Computed values

Compound	Space group	System	Theory	Remark	Elastic Debye temperature [K]	observed
hexagonal diamond silicon	-	-	PBEsol	-	619.0	Si (cubic, Fd-3m): Debye temperature 645 K (single crystal)
Pd6Pt	C2/m	-	r2SCAN	-	253.4	-
Y3Lu3Al2N	Fmm2	-	r2SCAN	-	303.9	-
Hg2Zn5Te7	I-4m2	-	r2SCAN	-	193.6	-
Mg4ZnSeTe4	Cm	-	r2SCAN	-	211.7	-
Au3Mg	I4/mmm	-	HSE06	-	190.3	-
Ti3ZrC3	Cmcm	on the lattice of Ti3VC3	PBEsol	-	781.6	-
MnCoC2	Amm2	at 6 GPa	r2SCAN	-	572.5	-
MoRuCo	P2_1/m	-	PBEsol	-	499.4	-
CsAlSe2	C2/c	-	HSE06	-	134.1	-
RuIn2	P4/mmm	-	r2SCAN	-	318.0	-
Ag3PSe4	Pmn2_1	-	PBEsol	-	169.0	-
TaTi3SiC2	Cmcm	-	PBEsol	-	589.6	-
TaNiSi2	Cmcm	-	r2SCAN	-	401.7	-
Sr4Ni3P	Pmm2	-	r2SCAN	-	235.2	-
CuPd4In	Cmmm	-	r2SCAN	-	283.9	-
TaPtGe	Pnma	-	PBEsol	-	215.1	-
TaHg3	P-6m2	-	HSE06	-	189.2	-
MgMoMn2B4	Pmmm	-	r2SCAN	-	766.7	-
In2C3P6	Cmmm	-	r2SCAN	-	187.0	-
PtAl	R-3m	-	r2SCAN	-	305.5	-
Mg3Hg2Te5	I-4m2	-	PBEsol	-	156.8	-
LiAg4	Immm	-	r2SCAN	-	211.2	-
Ge5Si3	P-4m2	-	PBEsol	-	418.6	-
Ta4Mo3	R3m	-	EAM (force field)	-	322.2	-
Zr2FeSi2	C2/m	-	HSE06	-	564.0	-
HfGeO4	I-4m2	-	AM05	-	428.1	-
FrAg3S2	P-3m1	-	PBEsol	-	123.4	-
CaLu3Se4	Cmmm	cell parameters taken from CaLa3Se4	PBEsol	-	169.0	-
MgMn2SSe2	Imm2	on the lattice of MgZn2SSe2	r2SCAN	-	208.7	-
InB4P2As3	Imm2	-	GFN1-xTB (tight binding)	doubtful: it relaxed to a cell whose proportions differ from the given one's by over 8%	531.3	-
RaSnH6	R-3	-	PBEsol	-	245.7	-